r²SCAN run on Y2FeAuC [P4/mmm] finished: logarithmic volume derivative of the magnetic moment = 1.01, hydrostatic bulk modulus = 109 GPa